DFT results

Compound; Symmetry; Case; Theory; Remark; Result
trigonal ordered Ga₀.₅Al₀.₅P; P3m1, trigonal; +3% uniaxial strain along [0001], other dimensions held; LDA; -; "strain energy 9.935 meV/atom; uniaxial stress σ (positive in tension) 5.327 GPa"
trigonal ZrTiS₂Se₂; P3m1, trigonal; -1.5% biaxial strain in the (0001) plane; MACE-MPA-0+D3(BJ) (machine-learned potential); -; "strain energy 4.762 meV/atom; mean biaxial stress (tension positive) -2.415 GPa"
wurtzite CuH; -; -2% biaxial strain in the (10-10) plane; CHGNet 0.3.0 (machine-learned potential); -; "strain energy 1.251 meV/atom; mean biaxial stress (tension positive) -1.195 GPa"
rhombohedral MgGeTi₂O₆; R3, rhombohedral; +3% biaxial strain in the (11-20) plane, other dimensions held; SevenNet-0+D3(BJ) (machine-learned potential); -; "strain energy 9.175 meV/atom; mean biaxial stress (tension positive) 6.350 GPa"
cubic NiAs₂; Fm3̄m, cubic; +1.5% uniaxial strain along [110], other dimensions held; MACE-MPA-0 (machine-learned potential); -; "strain energy 1.678 meV/atom; uniaxial stress σ (positive in tension) 2.057 GPa"
orthorhombic Hf₂Zr₂NbC₃N₂; Imm2, orthorhombic; -4.5% biaxial strain in the (100) plane, other dimensions held; PET-OMat-S (machine-learned potential); -; "strain energy 103.3 meV/atom; mean biaxial stress (tension positive) -33.47 GPa"
tetragonal ordered Hf₀.₂₅Zr₀.₇₅O₂; P4̄m2, tetragonal; +2.25% biaxial strain in the (100) plane, other dimensions held; PET-OMat-S (machine-learned potential); -; "strain energy 11.99 meV/atom; mean biaxial stress (tension positive) 6.830 GPa"
cubic perovskite BaTiO₃; -; -1.2% biaxial strain in the (001) plane; SCAN; -; "strain energy 3.976 meV/atom; mean biaxial stress (tension positive) -4.234 GPa"
Cs2SnI6; Fm-3m; +1.5% biaxial strain in the (001) plane; r²SCAN; -; "strain energy 0.846 meV/atom; mean biaxial stress (tension positive) 0.185 GPa"
triclinic Si₆C₄SnGe; P1, triclinic; +1% biaxial strain in the (001) plane; r²SCAN; doubtful; strain energy 2.202 meV/atom
Zn2SSe; P-4m2; +0.75% biaxial strain in the (001) plane; Stillinger-Weber (force field); -; "strain energy 0.760 meV/atom; mean biaxial stress (tension positive) 0.755 GPa"
hexagonal Li₇Mg; P6̄m2, hexagonal; +2.4% biaxial strain in the (0001) plane; r²SCAN; doubtful: the k-mesh, or the interpolation on it, may be too coarse; "strain energy 2.615 meV/atom; mean biaxial stress (tension positive) 0.682 GPa"